When NbSi on top of amorphous HfSiO4 is calculated with r²SCAN (remark: a learned potential made the glass), the Φm of the separated electrode is 4.316 eV and the unrelaxed Wad is 0.980 J m⁻². When GaLu on top of amorphous ZrO2 is calculated with r²SCAN (remark: a learned potential made the glass), the Φm of the separated electrode is 3.272 eV and the unrelaxed Wad is 3.695 J m⁻².